Calculated properties

Calculations on silicon at the nitrogen position (Si_N) in VNCl4 (P-1) (1 of 6 replaced) with LC-ωPBE (remark: doubtful: differences from other cells or methods may come from unequal k-meshes, smearings or other settings) yield a largest spin moment on one atom of 1.952 μB.